According to TM, L12 Ir$_3$Ta (Pm-3m) has a density of states within about 0.4 eV of the Fermi level of 0.374 states/eV per atom. At the r²SCAN+SOC level, the point defect Ti$_{\mathrm{Pt}}^{×}$ (13-fold site) in Al$_2$CuPt$_2$Ti (P2/m) (36 atoms per supercell) shows a density of states within about 0.4 eV of the Fermi level of 0.480 states/eV per atom. According to hybrid DFT (HSE06), the point defect Cu$_{\mathrm{Co}}$ (site 1 of 2) in G-phase Al$_{16}$Co$_7$Ti$_6$ (site fraction 1/7) has a density of states within about 0.4 eV of the Fermi level of 0.392 states/eV per atom. At the DFT (r2SCAN) level, CCoPdY$_2$ (P4/mmm) shows a density of states within about 0.4 eV of the Fermi level of 0.458 states/eV per atom. At the HSEsol level, the point defect Va$_{\mathrm{Rh}}^{×}$ in Mg$_2$RhZr (F-43m) (32 atoms per supercell) shows a density of states within about 0.4 eV of the Fermi level of 0.620 states/eV per atom. At the DFT (LDA) level, the point defect C$_{\mathrm{i}}^{×}$ in Hf$_2$PdPt$_9$ (P4/mmm) (24 atoms per supercell) (remark: doubtful) shows a density of states within about 0.4 eV of the Fermi level of 0.554 states/eV per atom. According to r²SCAN+SOC, the point defect Nb$_{\mathrm{Hf}}^{×}$ (site 1 of 2) in HfN$_2$Nb (P-6m2) (48 atoms per supercell) has a density of states within about 0.4 eV of the Fermi level of 0.279 states/eV per atom. At the hybrid DFT (HSE06) level, the point defect Va$_{\mathrm{Ta}}^{×}$ in CNTa$_2$ (Cmc2$_1$) (32 atoms per supercell) shows a density of states within about 0.4 eV of the Fermi level of 0.345 states/eV per atom. At the hybrid DFT (HSE06) level, NiAl (nickel monoaluminide) (I4$_1$/amd) shows a density of states within about 0.4 eV of the Fermi level of 0.173 states/eV per atom. According to optB88-vdW, Zr substituting for Y in YB4 (P4/mbm) (1 in 8) has a density of states within about 0.4 eV of the Fermi level of 0.119 states/eV per atom. At the DFT (r2SCAN) level, the point defect Rh$_{\mathrm{i}}^{×}$ in Ga$_5$RhZr$_3$ (P31m) (27 atoms per supercell) shows a density of states within about 0.4 eV of the Fermi level of 0.362 states/eV per atom. At the DFT (r2SCAN) level, the point defect Va$_{\mathrm{Pd}}^{×}$ (site 2 of 3) in InLa$_2$Pd$_4$Zn$_3$ (P-4m2) (30 atoms per supercell) shows a density of states within about 0.4 eV of the Fermi level of 0.571 states/eV per atom. According to DFT (LDA), AgO$_2$Tl (R-3m) has a density of states within about 0.4 eV of the Fermi level of 0.298 states/eV per atom. According to r²SCAN+SOC, AlCu$_6$Y$_2$ (P-3m1) has a density of states within about 0.4 eV of the Fermi level of 0.463 states/eV per atom. At the r²SCAN-L level, rock-salt indium(III) arsenide (Fm-3m) (remark: doubtful) shows a density of states within about 0.4 eV of the Fermi level of 0.541 states/eV per atom. At the DFT (r2SCAN) level, AsCuPd$_6$ (C2/m) shows a density of states within about 0.4 eV of the Fermi level of 0.671 states/eV per atom. At the SG4 level, the point defect As$_{\mathrm{Ge}}$ (site 1 of 2) in Ge$_4$Ir$_4$LaSr (P4/mmm) (site fraction 1/16) shows a density of states within about 0.4 eV of the Fermi level of 0.391 states/eV per atom. At the DFT (r2SCAN) level, the point defect C$_{\mathrm{i}}^{×}$ in Au$_2$Pt$_3$ (P-3m1) (35 atoms per supercell) shows a density of states within about 0.4 eV of the Fermi level of 0.711 states/eV per atom. According to hybrid DFT (HSE06), Ni substituting for Co (site 5 of 5) in FeCo9 (P-6m2) (11.1% Ni) has a density of states within about 0.4 eV of the Fermi level of 0.286 states/eV per atom, a spin polarisation near the Fermi level of -22.62 %, a net spin moment of the cell of 19.43 μB and a largest spin moment on one atom of 3.136 μB. According to vdW-DF-C09, Ge$_4$Ir$_3$La$_2$Zn (C222) has a density of states within about 0.4 eV of the Fermi level of 0.597 states/eV per atom. According to optB88-vdW, the point defect Pb$_{\mathrm{Mo}}$ (6-fold site) in Ge$_3$Mo$_5$ (C2/c) (site fraction 1/20) has a density of states within about 0.4 eV of the Fermi level of 0.718 states/eV per atom. At the DFT (r2SCAN) level, the point defect Pt$_{\mathrm{Pd}}$ in Co$_4$MnPd (P2/m) (site fraction 1/6) shows a density of states within about 0.4 eV of the Fermi level of 0.685 states/eV per atom, a spin polarisation near the Fermi level of -58.39 %, a net spin moment of the cell of 68.92 μB and a largest spin moment on one atom of 3.774 μB. At the r²SCAN+SOC level, Ni$_2$B (dinickel boride) (I4/mcm) shows a density of states within about 0.4 eV of the Fermi level of 0.626 states/eV per atom. At the OFR2 level, GePd$_4$ (Cmmm) shows a density of states within about 0.4 eV of the Fermi level of 0.493 states/eV per atom.